First-principles data

[DFT (PBEsol)] HfZr3Ta2N6 (Cm): mean density of states in a window of roughly ±0.4 eV centred on E_F = 0.336 states/eV per atom
[r2SCAN meta-GGA] Au3Ca2Y2 (R-3m): mean density of states in a window of roughly ±0.4 eV centred on E_F = 0.698 states/eV per atom
[r2SCAN meta-GGA] H3NNaO3P (P63), Cd replacing Na (CdNa), substituted fraction x = 1/6: a-axis lattice constant = 5.793 Å, doped-site bond distance d_avg, averaged over the 6 nearest neighbours = 2.576 Å, ΔV/V (per-atom volumes) = 3.726 %
[PET-OMat-S (machine-learned potential)] Hf6Al2N (Fm-3m): lowest optical-branch frequency at the BZ center (negative for an imaginary mode) = 69.17 cm-1